Relaxed structures from a DFT study of a Si dangling bond (backed by two Si and one Ge) near the interface of SiO2 on Si0.5Ge0.5(001) strained to Si

They can include metastable forms and reference structures, such as a clean host or a free molecule. Learned potentials proposed many of the starting structures, and made any amorphous part.

A reaction's end (FGe44H7O69Si89), relaxed in r2SCAN:
210
Lattice="10.8886 0 0 0 10.8886 0 0.5626 0.159 30.5215" pbc="T T T"
O 2.87 8.149 0.145
O 8.396 2.65 0.265
Si 4.405 4.133 0.63
Si 1.704 7.068 0.598
Si 3.943 9.314 0.623
Si 1.323 1.269 0.757
Si 7.293 1.524 0.759
Si 7.519 7.346 0.768
Si 9.169 9.095 0.792
Si 9.466 3.76 0.858
Si 2.813 5.383 1.878
Ge 5.63 8.226 1.944
Ge 5.731 2.786 2.046
Si 8.327 5.485 1.996
Ge 0.164 8.213 1.99
Si 2.82 10.87 2.01
Si 8.29 10.819 2.132
Ge 0.115 2.645 2.229
Ge 4.218 6.757 3.311
Ge 4.226 1.382 3.365
Si 1.548 4.094 3.425
Ge 9.718 6.779 3.442
Si 1.506 9.548 3.446
Si 7.031 4.148 3.472
Si 6.886 9.546 3.492
Ge 9.629 1.254 3.583
Si 2.899 2.759 4.801
Ge 5.567 5.424 4.835
Si 2.89 8.167 4.753
Si 8.311 8.184 4.803
Si 8.326 2.758 4.867
Ge 0.179 5.398 4.875
Ge 0.156 10.796 4.947
Ge 5.539 10.893 4.878
Ge 1.557 1.378 6.236
Si 4.204 4.079 6.247
Ge 1.577 6.818 6.231
Ge 6.979 6.816 6.23
Si 4.163 9.505 6.228
Ge 6.966 1.39 6.258
Si 9.669 4.061 6.27
Si 9.616 9.475 6.285
Si 8.304 5.402 7.63
Ge 5.582 8.206 7.642
Si 2.845 10.847 7.637
Ge 0.164 2.736 7.676
Ge 5.588 2.767 7.669
Si 2.875 5.417 7.651
Ge 0.153 8.165 7.657
Si 8.293 10.86 7.652
Ge 4.183 1.353 9.026
Ge 9.651 6.76 9.043
Ge 9.637 1.343 9.074
Si 1.55 4.077 9.063
Si 6.987 4.091 9.069
Ge 4.207 6.804 9.069
Si 1.513 9.526 9.058
Si 6.951 9.543 9.062
Si 8.301 8.165 10.404
Si 2.887 2.74 10.455
Si 8.306 2.749 10.479
Ge 5.604 5.413 10.481
Ge 11.034 5.376 10.463
Si 2.855 8.204 10.459
Ge 11.025 10.839 10.487
Ge 5.554 10.886 10.457
Si 9.595 9.478 11.826
Ge 1.559 1.355 11.864
Ge 6.913 1.4 11.883
Si 4.221 4.067 11.875
Si 9.661 4.061 11.892
Ge 1.538 6.777 11.852
Ge 7.006 6.811 11.877
Si 4.168 9.568 11.863
Ge 10.956 8.113 13.218
Ge 5.582 8.24 13.206
Si 8.218 10.802 13.182
Ge 11.064 2.723 13.274
Si 2.906 5.409 13.259
Si 8.338 5.41 13.294
Si 2.862 10.883 13.33
Ge 5.558 2.789 13.382
Ge 9.598 1.245 14.515
Ge 4.261 6.847 14.629
Si 1.454 9.441 14.563
Si 1.586 4.074 14.658
Si 6.909 9.536 14.676
Ge 4.168 1.389 14.831
Si 7.015 4.144 14.75
Ge 9.637 6.775 14.766
Si 10.929 10.715 15.871
Si 8.365 2.654 15.978
Si 2.797 8.163 15.975
Ge 11.124 5.383 16.096
Ge 5.807 5.706 16.122
Si 8.257 8.23 16.083
Si 3.015 2.99 16.22
Ge 5.609 10.876 16.186
O 1.077 0.874 16.588
Si 10.076 3.604 17.247
Si 7.307 1.152 17.428
Si 4.226 4.594 17.357
Si 1.825 6.575 17.401
Si 3.972 9.591 17.373
Si 9.432 9.742 17.374
Si 0.798 1.999 17.722
O 2.293 2.65 17.712
Ge 6.934 7.177 17.772
O 3.065 5.629 17.913
O 8.407 10.918 17.92
H 3.057 10.546 18.058
O 5.006 3.953 18.633
H 9.665 3.995 18.607
O 6.792 1.981 18.736
O 1.111 7.199 18.724
O 9.994 8.949 18.697
Si 5.334 8.546 18.909
O 11.206 1.218 19.053
Si 6.316 3.387 19.384
O 7.547 4.451 19.385
O 9.594 6.402 19.463
Si 10.635 7.659 19.453
Si 8.01 6.005 19.622
O 5.933 9.847 19.739
O 4.759 7.522 20.065
Si 10.92 1.253 20.642
O 5.846 3.108 20.889
O 11.043 8.135 20.944
O 9.33 1.201 21.008
O 0.67 2.624 21.179
O 7.707 6.301 21.196
Si 5.631 10.42 21.232
O 0.694 10.785 21.249
O 4.629 0.797 21.278
O 3.254 3.005 21.514
Si 4.702 2.351 21.74
Si 4.568 7.675 21.674
O 7.028 10.925 21.845
O 1.568 4.995 21.944
Si 10.924 9.445 21.889
O 3.04 7.285 22.032
Si 8.588 0.262 22.117
Si 1.778 3.373 22.079
O 4.936 9.21 22.067
O 9.338 9.716 22.115
O 5.533 6.686 22.505
Si 7.022 6.078 22.652
Si 2.312 6.103 22.865
O 6.969 4.517 23.1
O 5.19 2.514 23.279
O 0.772 9.189 23.292
O 8.741 0.947 23.566
O 1.528 2.828 23.577
O 3.457 5.26 23.641
O 7.805 6.88 23.805
O 1.339 6.739 23.983
Si 6.198 3.49 24.096
H 1.987 3.233 24.322
Si 0.651 8.116 24.493
O 10.002 7.814 24.791
O 7.21 2.565 24.948
Si 8.082 1.202 25.011
O 5.35 4.371 25.16
Si 3.924 5.118 25.169
Si 8.58 7.208 25.185
O 7.147 10.819 25.426
O 2.766 4.183 25.828
O 1.354 8.71 25.804
O 4.039 6.57 25.855
O 9.312 1.424 26.041
O 8.77 5.83 26.035
O 7.744 8.299 26.028
O 5.317 8.908 26.266
Si 6.81 9.555 26.394
H 2.911 10.592 26.412
O 0.768 2.671 26.683
Si 4.504 7.672 26.949
Si 2.164 9.466 26.979
Si 2.056 3.54 27.129
Si 10.153 2.232 27.151
O 9.352 3.604 27.488
Si 8.985 5.19 27.505
F 9.827 8.586 27.486
O 3.19 8.355 27.608
O 3.148 2.593 27.853
O 5.292 4.169 27.922
O 6.935 10.149 27.914
O 5.408 6.859 28.035
O 1.666 4.758 28.108
O 1.206 10.064 28.148
O 5.434 1.461 28.254
O 7.607 5.372 28.328
O 10.2 5.974 28.258
O 10.343 1.202 28.402
H 9.73 8.814 28.398
Si 4.601 2.821 28.522
Si 6.024 5.466 28.595
Si 6.191 0.221 28.987
Si 0.618 5.496 29.085
Si 11.062 10.826 29.119
O 9.969 9.738 29.711
O 1.417 6.707 29.805
O 5.115 10.216 29.815
H 7.795 7.287 29.852
O 7.286 0.886 29.973
O 4.456 3.119 30.112
O 10.985 4.418 30.16
O 5.761 5.389 30.203
H 2.451 2.299 30.25
O 0.885 0.398 30.484

A reaction's end (FGe44H7O69Si89), relaxed in r2SCAN:
210
Lattice="10.8886 0 0 0 10.8886 0 0.5626 0.159 30.5215" pbc="T T T"
O 2.853 8.186 0.142
O 8.346 2.691 0.253
Si 4.407 4.157 0.601
Si 1.696 7.083 0.555
Si 3.906 9.36 0.639
Si 1.292 1.281 0.698
Si 7.272 1.555 0.79
Si 9.392 3.832 0.829
Si 9.108 9.182 0.836
Si 7.4 7.471 0.873
Si 2.807 5.416 1.856
Ge 0.121 8.228 1.949
Si 2.777 0.03 2.002
Ge 5.687 2.806 2.049
Si 8.235 5.531 1.992
Ge 5.535 8.301 2.042
Ge 0.067 2.682 2.157
Si 8.263 10.889 2.191
Ge 4.16 6.778 3.347
Ge 4.192 1.403 3.372
Si 1.519 4.11 3.38
Ge 9.673 6.809 3.421
Si 1.466 9.563 3.418
Si 6.983 4.174 3.478
Si 6.856 9.604 3.539
Ge 9.621 1.326 3.595
Si 2.861 2.788 4.79
Ge 0.143 5.415 4.842
Ge 5.531 5.449 4.849
Si 2.835 8.196 4.764
Si 8.286 8.215 4.81
Ge 5.499 0.047 4.912
Si 8.294 2.802 4.878
Ge 0.133 10.825 4.932
Ge 1.533 1.399 6.232
Si 4.163 4.103 6.249
Ge 1.526 6.838 6.225
Ge 6.953 6.842 6.234
Si 4.125 9.527 6.237
Ge 6.939 1.43 6.273
Si 9.644 4.096 6.272
Si 9.591 9.511 6.282
Si 2.836 5.444 7.649
Si 8.28 5.433 7.636
Ge 5.553 8.229 7.645
Si 2.816 10.873 7.645
Ge 5.555 2.802 7.678
Ge 11.026 2.758 7.671
Ge 11.007 8.192 7.658
Si 8.265 10.888 7.656
Ge 4.16 1.375 9.032
Ge 9.625 6.788 9.05
Ge 9.613 1.366 9.077
Si 1.523 4.096 9.063
Si 6.962 4.119 9.075
Ge 4.179 6.823 9.069
Si 1.486 9.547 9.061
Si 6.926 9.566 9.063
Si 8.274 8.188 10.41
Si 2.864 2.761 10.459
Si 8.283 2.772 10.482
Ge 5.579 5.437 10.486
Ge 11.01 5.397 10.464
Si 2.833 8.225 10.462
Ge 5.531 10.907 10.461
Ge 11 10.86 10.491
Si 9.573 9.496 11.832
Ge 1.54 1.373 11.867
Ge 6.895 1.417 11.886
Si 4.201 4.084 11.88
Si 9.642 4.08 11.896
Ge 1.52 6.792 11.854
Ge 6.984 6.831 11.883
Si 4.149 9.585 11.868
Ge 10.937 8.125 13.219
Ge 5.565 8.26 13.214
Si 8.198 10.819 13.188
Ge 11.047 2.74 13.278
Si 2.889 5.425 13.265
Si 8.32 5.428 13.298
Si 2.844 10.9 13.333
Ge 5.542 2.805 13.385
Ge 9.584 1.257 14.519
Ge 4.251 6.858 14.634
Si 1.438 9.451 14.562
Si 1.573 4.085 14.664
Si 6.896 9.55 14.686
Ge 4.156 1.402 14.834
Si 7.004 4.155 14.755
Ge 9.625 6.786 14.772
Si 10.918 10.727 15.872
Si 8.356 2.665 15.985
Si 2.782 8.174 15.972
Ge 11.109 5.388 16.107
Ge 5.801 5.717 16.128
Si 8.253 8.245 16.091
Si 3.008 3.003 16.225
Ge 5.596 10.891 16.194
O 1.074 0.893 16.569
Si 10.069 3.604 17.264
Si 7.298 1.166 17.437
Si 4.22 4.606 17.365
Si 1.816 6.584 17.4
Si 3.958 9.598 17.371
Si 9.427 9.757 17.386
Si 0.799 1.997 17.725
O 2.289 2.656 17.717
Ge 6.937 7.182 17.779
O 3.056 5.64 17.916
O 8.398 10.932 17.929
H 3.044 10.546 18.07
O 5.001 3.971 18.646
H 9.652 3.992 18.624
O 6.79 2.002 18.744
O 1.106 7.216 18.721
O 9.987 8.964 18.714
Si 5.327 8.543 18.891
O 11.23 1.18 19.046
Si 6.312 3.405 19.396
O 7.54 4.473 19.412
O 9.594 6.411 19.468
Si 10.634 7.668 19.456
Si 8.011 6.023 19.653
O 5.929 9.84 19.724
O 4.759 7.513 20.046
Si 10.945 1.216 20.633
O 5.851 3.123 20.903
O 9.353 1.159 20.987
O 11.049 8.122 20.952
O 0.695 2.588 21.167
O 7.748 6.311 21.243
Si 5.648 10.398 21.224
O 4.665 0.787 21.29
O 0.722 10.759 21.264
O 3.274 2.959 21.561
Si 4.572 7.659 21.654
Si 4.736 2.336 21.762
O 7.056 10.873 21.827
O 1.6 4.96 21.906
Si 10.95 9.423 21.908
O 3.047 7.263 22.012
Si 8.607 0.241 22.108
Si 1.788 3.34 22.08
O 4.944 9.19 22.056
O 9.37 9.703 22.158
O 5.529 6.659 22.48
Si 7.027 6.099 22.685
Si 2.343 6.06 22.832
O 7.008 4.544 23.164
O 5.259 2.493 23.289
O 0.801 9.143 23.308
O 8.732 0.97 23.534
O 1.498 2.831 23.584
O 3.49 5.225 23.615
O 7.726 6.972 23.857
O 1.36 6.67 23.953
Si 6.238 3.48 24.128
H 1.929 3.261 24.33
Si 0.686 8.039 24.481
O 10.04 7.72 24.785
Si 8.123 1.187 25.005
O 7.246 2.552 24.986
O 5.347 4.332 25.179
Si 3.937 5.107 25.154
Si 8.595 7.192 25.204
O 7.226 10.781 25.438
O 2.747 4.223 25.824
O 4.076 6.568 25.816
O 1.389 8.588 25.81
O 9.393 1.378 25.988
O 8.712 5.762 25.976
O 7.971 8.329 26.184
O 5.456 8.831 26.227
Si 6.912 9.533 26.438
H 2.807 10.58 26.466
O 0.839 2.616 26.674
Si 4.587 7.638 26.922
Si 2.152 9.38 26.996
Si 10.218 2.175 27.119
Si 2.127 3.484 27.121
O 9.398 3.541 27.435
Si 9.057 5.13 27.428
O 3.284 8.351 27.583
O 3.284 2.551 27.746
O 5.444 4.143 27.923
O 6.968 10.144 27.944
O 10.393 5.917 27.96
O 5.491 6.804 27.986
O 1.073 9.839 28.125
O 1.765 4.603 28.217
O 5.518 1.459 28.28
O 10.386 1.138 28.358
O 7.749 5.348 28.357
Si 4.689 2.824 28.499
Si 6.153 5.455 28.6
Si 6.228 0.205 29.023
Si 0.675 5.479 29.012
Si 11.025 10.73 29.104
H 9.848 7.27 29.588
O 1.523 6.674 29.713
F 7.532 7.549 29.837
O 9.876 9.788 29.765
O 5.123 10.22 29.831
O 7.308 0.85 30.031
O 4.443 3.159 30.071
O 10.84 4.549 30.105
H 2.426 2.338 30.214
O 5.836 5.379 30.201
H 10.058 7.081 30.276
O 0.983 0.331 30.386

A reaction's end (FGe44H7O69Si89), relaxed in r2SCAN:
210
Lattice="10.8886 0 0 0 10.8886 0 0.5626 0.159 30.5215" pbc="T T T"
O 2.876 8.152 0.14
O 8.388 2.667 0.246
Si 4.386 4.146 0.629
Si 1.698 7.083 0.587
Si 3.94 9.316 0.636
Si 1.3 1.224 0.701
Si 7.293 1.536 0.745
Si 9.154 9.093 0.724
Si 9.451 3.787 0.835
Si 7.504 7.349 0.758
Si 2.8 5.395 1.875
Ge 5.628 8.228 1.948
Ge 5.722 2.791 2.031
Si 8.31 5.492 1.994
Ge 0.14 8.224 1.962
Si 2.803 10.871 2
Si 8.292 10.814 2.097
Ge 0.122 2.647 2.168
Ge 4.217 1.385 3.349
Ge 4.211 6.763 3.308
Si 1.538 4.087 3.403
Ge 9.714 6.786 3.427
Si 1.49 9.546 3.431
Ge 9.63 1.265 3.54
Si 7.019 4.151 3.465
Si 6.891 9.557 3.479
Si 2.88 8.173 4.744
Si 2.894 2.763 4.788
Si 8.327 2.759 4.845
Ge 5.56 5.428 4.83
Si 8.312 8.192 4.793
Ge 0.172 5.397 4.856
Ge 0.146 10.809 4.924
Ge 5.536 10.898 4.863
Ge 1.553 1.38 6.223
Ge 6.968 1.393 6.244
Si 4.199 4.082 6.239
Ge 1.572 6.816 6.218
Ge 6.979 6.821 6.22
Si 4.161 9.51 6.216
Si 9.665 4.062 6.256
Si 9.616 9.485 6.273
Si 2.873 5.421 7.645
Si 8.304 5.406 7.62
Ge 0.154 8.171 7.644
Ge 5.582 8.211 7.632
Si 2.845 10.852 7.627
Si 8.292 10.865 7.644
Ge 0.164 2.74 7.665
Ge 5.592 2.772 7.658
Ge 4.186 1.357 9.017
Ge 9.653 6.765 9.033
Ge 9.638 1.347 9.067
Si 1.551 4.08 9.057
Si 6.989 4.096 9.063
Ge 4.209 6.808 9.061
Si 1.516 9.529 9.05
Si 6.952 9.547 9.055
Si 2.892 2.744 10.449
Si 8.304 8.169 10.398
Si 8.31 2.755 10.475
Ge 5.607 5.419 10.477
Ge 11.037 5.382 10.457
Si 2.86 8.209 10.455
Ge 11.029 10.843 10.482
Ge 5.556 10.891 10.451
Ge 1.544 6.78 11.85
Si 9.601 9.48 11.823
Ge 1.566 1.359 11.86
Ge 6.919 1.403 11.879
Si 4.226 4.072 11.873
Si 9.667 4.066 11.889
Ge 7.011 6.816 11.874
Si 4.175 9.572 11.862
Ge 10.964 8.115 13.217
Ge 5.591 8.248 13.207
Si 8.225 10.805 13.179
Ge 11.074 2.729 13.272
Si 2.913 5.413 13.261
Si 8.346 5.416 13.293
Si 2.869 10.889 13.329
Ge 5.567 2.795 13.379
Ge 9.61 1.246 14.51
Ge 4.272 6.853 14.63
Si 1.463 9.443 14.563
Si 1.596 4.077 14.664
Si 7.026 4.148 14.75
Si 6.921 9.54 14.681
Ge 4.178 1.396 14.831
Ge 9.648 6.776 14.77
Si 10.94 10.719 15.87
Si 8.382 2.658 15.975
Si 2.806 8.168 15.977
Ge 11.133 5.382 16.109
Ge 5.82 5.711 16.124
Si 8.275 8.236 16.09
Si 3.026 2.993 16.227
Ge 5.623 10.887 16.187
O 1.088 0.884 16.579
Si 10.088 3.598 17.263
Si 7.324 1.164 17.43
Si 4.238 4.602 17.362
Si 1.834 6.581 17.409
Si 3.984 9.601 17.369
Si 9.448 9.75 17.384
Si 0.816 1.989 17.733
O 2.307 2.648 17.72
Ge 6.952 7.181 17.781
O 3.075 5.635 17.92
O 8.421 10.927 17.926
H 3.07 10.552 18.061
O 5.028 3.973 18.639
H 9.656 3.992 18.616
O 6.822 2.007 18.737
O 1.124 7.209 18.736
O 10.009 8.962 18.715
Si 5.35 8.553 18.898
O 0.359 1.175 19.058
Si 6.336 3.406 19.392
O 7.56 4.478 19.433
O 9.61 6.417 19.489
Si 10.653 7.672 19.469
Si 8.026 6.031 19.661
O 5.954 9.846 19.74
O 4.769 7.527 20.051
Si 10.936 1.222 20.642
O 5.858 3.114 20.893
O 9.34 1.158 20.981
O 11.061 8.138 20.965
O 0.663 2.608 21.17
O 7.749 6.335 21.249
Si 5.646 10.416 21.231
O 4.652 0.797 21.275
O 0.709 10.775 21.298
O 3.254 2.981 21.482
Si 4.708 2.352 21.727
Si 4.568 7.679 21.656
O 1.585 4.976 21.904
Si 10.936 9.432 21.93
O 7.041 10.903 21.863
O 3.042 7.277 22.006
Si 8.602 0.252 22.118
Si 1.782 3.355 22.055
O 4.933 9.21 22.059
O 9.35 9.703 22.157
O 5.528 6.689 22.492
Si 7.017 6.106 22.681
Si 2.335 6.075 22.826
O 6.988 4.547 23.133
O 5.181 2.539 23.267
O 0.761 9.152 23.346
O 8.767 0.979 23.544
O 1.538 2.823 23.558
O 3.487 5.238 23.598
O 7.718 6.95 23.884
O 1.362 6.686 23.955
Si 6.196 3.495 24.094
H 1.984 3.233 24.306
Si 0.685 8.042 24.516
O 10.045 7.679 24.835
O 7.186 2.542 24.934
Si 8.118 1.221 24.996
Si 3.927 5.116 25.138
O 5.35 4.367 25.165
Si 8.589 7.159 25.221
O 7.239 10.788 25.409
O 2.754 4.21 25.8
O 4.043 6.572 25.814
O 1.395 8.565 25.853
O 9.323 1.526 26.014
O 8.688 5.77 26.052
O 5.478 8.794 26.131
O 7.994 8.349 26.202
H 2.84 10.581 26.308
Si 6.883 9.556 26.4
O 0.787 2.693 26.648
H 9.348 9.15 26.688
F 9.93 9.886 26.794
Si 4.586 7.651 26.888
Si 2.198 9.437 26.963
Si 2.058 3.569 27.109
Si 10.193 2.237 27.158
Si 8.997 5.177 27.534
O 9.414 3.613 27.554
O 3.337 8.421 27.562
O 3.156 2.63 27.825
O 5.334 4.156 27.922
O 6.891 10.155 27.906
O 5.48 6.835 27.974
O 1.651 4.781 28.087
O 10.217 6.058 28.176
O 1.282 9.987 28.179
O 5.404 1.458 28.257
O 10.416 1.186 28.373
O 7.645 5.343 28.397
Si 4.597 2.832 28.521
Si 6.052 5.453 28.604
Si 6.175 0.233 28.996
Si 0.609 5.549 29.049
Si 11.053 10.746 29.072
O 9.944 9.7 29.657
O 1.433 6.738 29.771
O 5.12 10.224 29.834
O 7.286 0.91 29.948
H 7.75 7.281 29.852
O 4.426 3.141 30.104
O 10.919 4.497 30.119
H 2.439 2.226 30.176
O 5.734 5.409 30.199
O 0.868 0.334 30.457

A reaction's end (FGe44H7O69Si89), relaxed in r2SCAN:
210
Lattice="10.8886 0 0 0 10.8886 0 0.5626 0.159 30.5215" pbc="T T T"
O 8.396 2.688 0.244
O 2.823 8.245 0.174
Si 4.413 4.159 0.562
Si 1.691 7.111 0.586
Si 1.334 1.268 0.734
Si 7.295 1.56 0.737
Si 3.912 9.391 0.682
Si 9.459 3.8 0.848
Si 7.55 7.4 0.823
Si 9.192 9.157 0.792
Si 2.82 5.409 1.837
Ge 5.73 2.828 2.019
Si 8.319 5.504 2.019
Ge 0.158 8.24 1.997
Ge 5.619 8.265 1.96
Si 2.797 0.028 2.066
Si 8.282 10.858 2.13
Ge 0.096 2.643 2.195
Ge 4.207 6.776 3.305
Ge 4.236 1.428 3.37
Si 1.546 4.103 3.382
Si 7.018 4.167 3.48
Ge 9.714 6.812 3.452
Si 1.492 9.566 3.469
Si 6.893 9.575 3.501
Ge 9.614 1.288 3.586
Si 2.895 2.794 4.795
Ge 5.555 5.448 4.835
Si 2.884 8.182 4.759
Si 8.311 8.212 4.816
Ge 5.539 0.034 4.881
Si 8.315 2.782 4.877
Ge 0.183 5.407 4.856
Ge 0.136 10.823 4.952
Ge 1.554 1.401 6.229
Ge 1.572 6.829 6.229
Ge 6.973 6.837 6.232
Si 4.162 9.525 6.226
Ge 6.964 1.41 6.271
Si 4.195 4.105 6.252
Si 9.669 4.084 6.267
Si 9.611 9.5 6.3
Si 8.303 5.423 7.63
Ge 5.579 8.227 7.645
Si 2.841 10.868 7.633
Ge 0.162 2.756 7.675
Ge 5.582 2.789 7.673
Si 2.87 5.438 7.66
Ge 0.152 8.18 7.659
Si 8.287 10.88 7.667
Ge 4.179 1.369 9.027
Ge 9.65 6.778 9.046
Ge 9.638 1.363 9.08
Si 1.547 4.093 9.068
Si 6.986 4.11 9.072
Ge 4.206 6.824 9.074
Si 1.514 9.543 9.059
Si 6.947 9.559 9.07
Si 8.299 8.18 10.409
Si 2.885 2.755 10.459
Si 8.305 2.768 10.485
Ge 5.604 5.431 10.486
Ge 11.031 5.391 10.468
Si 2.855 8.222 10.466
Ge 5.548 10.903 10.462
Ge 11.025 10.854 10.491
Si 9.595 9.49 11.83
Ge 1.561 1.368 11.87
Ge 6.912 1.414 11.886
Si 4.221 4.08 11.88
Si 9.662 4.076 11.899
Ge 1.54 6.79 11.856
Ge 7.007 6.826 11.883
Si 4.169 9.583 11.873
Ge 10.956 8.122 13.221
Ge 5.585 8.255 13.215
Si 8.214 10.813 13.184
Ge 11.066 2.735 13.28
Si 2.907 5.42 13.267
Si 8.34 5.424 13.301
Si 2.862 10.897 13.338
Ge 5.559 2.801 13.387
Ge 9.599 1.252 14.514
Ge 4.268 6.856 14.635
Si 1.455 9.448 14.566
Si 1.59 4.082 14.669
Si 6.913 9.547 14.688
Ge 4.171 1.401 14.841
Si 7.019 4.153 14.755
Ge 9.642 6.785 14.775
Si 10.931 10.724 15.871
Si 8.371 2.661 15.979
Si 2.799 8.17 15.975
Ge 11.124 5.387 16.109
Ge 5.814 5.713 16.131
Si 8.268 8.244 16.094
Si 3.018 2.997 16.237
Ge 5.612 10.888 16.198
O 1.082 0.901 16.56
Si 10.076 3.607 17.263
Si 7.313 1.168 17.437
Si 4.231 4.604 17.371
Si 1.828 6.583 17.404
Si 3.972 9.595 17.375
Si 9.441 9.758 17.389
Si 0.801 1.994 17.724
O 2.294 2.651 17.727
Ge 6.949 7.181 17.782
O 3.068 5.639 17.921
O 8.41 10.931 17.931
H 3.056 10.545 18.068
H 9.646 3.994 18.618
O 6.812 2.013 18.742
O 5.017 3.977 18.652
O 1.116 7.216 18.724
O 9.997 8.963 18.717
Si 5.338 8.54 18.901
O 11.21 1.16 19.028
Si 6.323 3.407 19.404
O 7.546 4.481 19.447
O 9.604 6.41 19.473
Si 10.643 7.667 19.46
Si 8.02 6.033 19.665
O 5.929 9.838 19.739
O 4.778 7.501 20.052
Si 10.931 1.204 20.618
O 5.848 3.104 20.902
O 9.344 1.144 20.994
O 11.053 8.121 20.957
O 0.68 2.584 21.13
Si 5.648 10.385 21.244
O 4.669 0.775 21.321
O 7.756 6.354 21.25
O 0.723 10.757 21.253
O 3.261 2.942 21.541
Si 4.576 7.641 21.659
Si 4.727 2.333 21.765
O 1.574 4.953 21.844
Si 10.961 9.424 21.912
O 7.059 10.847 21.852
Si 1.771 3.336 22.044
O 3.046 7.244 21.997
Si 8.608 0.233 22.128
O 4.941 9.173 22.066
O 9.386 9.703 22.186
O 5.528 6.643 22.494
Si 7.039 6.108 22.691
Si 2.316 6.039 22.789
O 7.044 4.54 23.126
O 5.242 2.525 23.292
O 0.832 9.143 23.302
O 1.459 2.835 23.547
O 8.722 0.973 23.551
O 3.44 5.159 23.556
O 1.33 6.648 23.91
O 7.719 6.962 23.889
Si 6.246 3.51 24.104
H 1.933 3.212 24.294
Si 0.691 8.027 24.461
O 10.037 7.749 24.763
Si 8.111 1.216 25.018
O 7.234 2.58 24.982
O 5.376 4.421 25.125
Si 3.925 5.116 25.087
Si 8.604 7.216 25.222
O 7.215 10.82 25.479
O 3.987 6.624 25.653
O 2.807 4.197 25.823
O 1.4 8.545 25.8
O 9.371 1.423 26.007
O 8.763 5.807 26.022
O 5.459 8.826 26.123
O 7.979 8.364 26.191
Si 6.89 9.542 26.431
H 2.847 10.546 26.359
O 0.83 2.656 26.611
Si 4.576 7.625 26.782
Si 2.19 9.373 26.943
Si 10.235 2.206 27.115
Si 2.08 3.547 27.109
O 9.469 3.59 27.469
Si 9.03 5.154 27.482
O 3.327 8.346 27.534
O 5.499 6.694 27.734
O 5.309 4.087 27.846
O 3.133 2.578 27.855
O 6.856 10.098 27.967
O 1.657 4.752 28.092
O 1.148 9.879 28.08
O 5.426 1.434 28.189
O 10.226 6.019 28.188
O 10.438 1.154 28.339
O 7.646 5.203 28.297
Si 4.601 2.784 28.49
Si 6.064 5.38 28.481
Si 6.169 0.248 29.007
Si 0.625 5.538 29.054
Si 11.097 10.747 29.073
H 5.914 8.249 29.491
O 9.971 9.771 29.728
O 1.445 6.744 29.765
F 7.924 7.323 29.762
H 5.407 7.8 29.776
O 7.3 0.941 29.932
O 5.057 10.393 29.921
O 4.496 3.1 30.079
O 5.724 5.404 30.082
O 10.958 4.501 30.153
H 2.489 2.373 30.314
O 1.054 0.35 30.354
